Relaxed structures from a DFT study of an ordered monolayer of the aminosilane C8H21NSi (O-H* + R-SiMe2(NMe2) → O-SiMe2R* + HNMe2, R = butyl) on hydroxylated monoclinic ZrO2(-111), with 4.5 bridging OH per nm²; 2.25 molecules per nm², 1 per cell

They can include metastable forms, forms that only their symmetry keeps from distorting, and reference structures, such as a clean host or a free molecule. Many lattices were held, and may come from another functional. Learned potentials proposed many of the starting structures, and made any amorphous part.

A slab (6 C, 18 H, 26 O, 1 Si and 12 Zr atoms), relaxed in rev-vdW-DF2 with the first 15 atoms held:
63
Lattice="6.3199 3.705 0 -5.6504 3.705 0 0 0 42" pbc="T T F"
H 0.136 2.003 1
H 1.789 6.415 1.13
O -0.314 2.756 1.398
O -4.024 3.33 1.663
O 5.015 4.129 2.314
Zr -2.287 2.354 2.646
O -1.501 4.382 2.629
O 2.496 4.404 2.56
Zr 3.741 2.632 3.045
Zr 0.575 3.813 3.099
O 1.75 2.014 3.176
Zr 0.501 0.401 3.403
O 0.239 5.845 3.742
O -0.659 2.231 4.025
O -3.4 3.07 4.239
O 3.781 2.989 5.004
O 1.025 3.878 5.317
O 0.247 0.311 5.547
Zr -0.102 5.734 5.871
O -1.397 4.171 6.132
Zr -0.258 2.314 6.151
Zr -3.363 3.527 6.29
O -2.235 1.732 6.393
Zr 2.776 3.861 6.614
O 1.805 1.845 6.933
O 1.641 5.677 7.098
O 4.589 3.025 7.469
O -0.239 2.656 8.189
O -3.089 3.593 8.52
O 2.455 3.718 8.733
Zr 1.502 1.724 9.115
O 0.019 5.148 9.412
Zr 4.544 3.272 9.454
Zr 2.031 5.691 9.453
Zr -1.263 3.545 9.686
O -5.389 3.846 9.653
O -2.178 1.623 9.967
O -2.356 5.406 10.199
O 0.454 2.766 10.766
H 0.983 3.526 11.143
O 1.857 5.125 11.414
H 4.97 4.107 12.202
H -1.628 3.139 12.322
H -3.219 4 12.342
H 3.645 2.898 12.407
C -2.619 3.201 12.811
C 4.077 3.836 12.797
Si 2.81 5.24 12.772
H 0.302 3.719 13.44
H -2.414 3.524 13.847
H 4.429 3.627 13.821
H 0.145 1.246 14.098
H 1.042 6.112 14.162
H 2.308 2.465 14.348
C 1.662 5.202 14.265
C 0.75 3.976 14.418
C 1.449 2.74 14.985
C 0.504 1.546 15.096
H -0.103 4.224 15.079
H 2.258 5.35 15.188
H 0.993 0.673 15.554
H -0.381 1.795 15.708
H 1.868 2.987 15.978

A slab (4 H, 26 O and 12 Zr atoms), relaxed in rev-vdW-DF2 with the first 15 atoms held:
42
Lattice="6.3199 3.705 0 -5.6504 3.705 0 0 0 42" pbc="T T F"
H 0.136 2.003 1
H 1.789 6.415 1.13
O -0.314 2.756 1.398
O -4.024 3.33 1.663
O 5.015 4.129 2.314
Zr -2.287 2.354 2.646
O -1.501 4.382 2.629
O 2.496 4.404 2.56
Zr 3.741 2.632 3.045
Zr 0.575 3.813 3.099
O 1.75 2.014 3.176
Zr 0.501 0.401 3.403
O 0.239 5.845 3.742
O -0.659 2.231 4.025
O -3.4 3.07 4.239
O 3.795 3.015 4.999
O 1.038 3.902 5.327
O 0.237 0.313 5.56
Zr -0.09 5.736 5.854
O -1.409 4.165 6.019
Zr -0.282 2.341 6.188
Zr -3.357 3.552 6.277
O -2.228 1.72 6.44
Zr 2.77 3.857 6.607
O 1.778 1.873 6.903
O 1.646 5.697 7.138
O 4.537 2.867 7.466
O -0.23 2.835 8.225
O -2.97 3.661 8.425
O 2.443 3.748 8.723
Zr 1.524 1.778 9.057
O 0.265 0.173 9.282
Zr 4.596 3.253 9.414
Zr 2.116 5.787 9.364
O -2.136 1.51 9.843
Zr -1.353 3.54 9.838
O 0.189 5.194 9.917
O -2.333 5.467 10.172
O 0.393 2.556 10.812
O -3.322 3.139 11.078
H 0.909 3.179 11.358
H -3.778 3.903 11.485

A slab (6 C, 18 H, 26 O, 1 Si and 12 Zr atoms), relaxed in rev-vdW-DF2 with the first 15 atoms held:
63
Lattice="6.3199 3.705 0 -5.6504 3.705 0 0 0 42" pbc="T T F"
H 0.136 2.003 1
H 1.789 6.415 1.13
O -0.314 2.756 1.398
O -4.024 3.33 1.663
O 5.015 4.129 2.314
Zr -2.287 2.354 2.646
O -1.501 4.382 2.629
O 2.496 4.404 2.56
Zr 3.741 2.632 3.045
Zr 0.575 3.813 3.099
O 1.75 2.014 3.176
Zr 0.501 0.401 3.403
O 0.239 5.845 3.742
O -0.659 2.231 4.025
O -3.4 3.07 4.239
O 3.794 3.018 4.995
O 1.036 3.897 5.323
O 0.238 0.316 5.557
Zr -0.091 5.735 5.852
O -1.41 4.166 6.021
Zr -0.282 2.34 6.187
Zr -3.359 3.555 6.28
O -2.226 1.724 6.45
Zr 2.77 3.858 6.602
O 1.77 1.874 6.911
O 1.645 5.695 7.127
O 4.531 2.868 7.457
O -0.224 2.86 8.233
O -2.969 3.658 8.43
O 2.453 3.753 8.716
Zr 1.522 1.784 9.075
O 0.253 0.176 9.247
Zr 4.586 3.259 9.405
Zr 2.098 5.78 9.357
Zr -1.35 3.54 9.82
O -2.134 1.518 9.873
O 0.173 5.209 9.887
O -2.336 5.458 10.169
O 0.439 2.572 10.806
O -3.411 3.12 11.075
H -3.917 3.859 11.466
H 2.605 4.464 12.029
Si 0.69 2.885 12.43
H -0.556 5.047 12.578
H -1.71 3.68 12.665
H 3.124 2.957 12.804
C 2.328 3.727 12.805
H -0.129 0.576 13.031
C -0.709 4.029 12.977
C 0.644 1.268 13.403
H -4.031 4.456 13.379
H -2.212 1.816 13.78
H -0.734 4.102 14.078
H 1.605 5.316 14.097
C 2.291 4.451 14.164
H 0.419 1.467 14.464
C 3.666 4.944 14.609
H 4.327 4.071 14.765
H 1.874 3.791 14.951
H -3.317 2.993 15.718
C -2.696 2.095 15.873
H -1.69 2.431 16.172
H 3.194 5.241 16.721

A slab (6 C, 18 H, 26 O, 1 Si and 12 Zr atoms), relaxed in rev-vdW-DF2 with the first 15 atoms held:
63
Lattice="6.3199 3.705 0 -5.6504 3.705 0 0 0 42" pbc="T T F"
H 0.136 2.003 1
H 1.789 6.415 1.13
O -0.314 2.756 1.398
O -4.024 3.33 1.663
O 5.015 4.129 2.314
Zr -2.287 2.354 2.646
O -1.501 4.382 2.629
O 2.496 4.404 2.56
Zr 3.741 2.632 3.045
Zr 0.575 3.813 3.099
O 1.75 2.014 3.176
Zr 0.501 0.401 3.403
O 0.239 5.845 3.742
O -0.659 2.231 4.025
O -3.4 3.07 4.239
O 3.794 3.017 4.995
O 1.036 3.897 5.324
O 0.238 0.315 5.557
Zr -0.09 5.736 5.852
O -1.41 4.167 6.02
Zr -0.281 2.341 6.187
Zr -3.359 3.555 6.281
O -2.226 1.724 6.447
Zr 2.771 3.857 6.603
O 1.769 1.873 6.912
O 1.646 5.695 7.129
O 4.533 2.869 7.457
O -0.225 2.857 8.234
O -2.969 3.658 8.429
O 2.453 3.752 8.715
Zr 1.522 1.783 9.076
O 0.256 0.174 9.254
Zr 4.588 3.258 9.406
Zr 2.101 5.779 9.357
Zr -1.349 3.538 9.823
O -2.133 1.516 9.867
O 0.175 5.208 9.89
O -2.334 5.458 10.169
O 0.436 2.573 10.807
O -3.394 3.12 11.07
H -3.894 3.855 11.474
H 2.539 4.527 12.098
Si 0.692 2.857 12.435
H -0.619 4.982 12.621
H 3.13 2.959 12.681
H -1.718 3.572 12.738
C 2.323 3.707 12.808
H -0.053 0.507 12.969
C -0.723 3.959 13.022
C 0.679 1.223 13.379
H -3.977 4.448 13.386
H -2.147 1.657 13.892
H -0.713 4.031 14.123
C 2.353 4.279 14.238
H 1.675 5.152 14.295
H 0.406 1.394 14.434
H 4.404 3.812 14.705
C 3.754 4.706 14.673
H 1.962 3.54 14.967
C -2.539 1.718 16.021
H -3.132 2.648 15.984
H -1.513 1.989 16.318
H 3.36 4.792 16.821
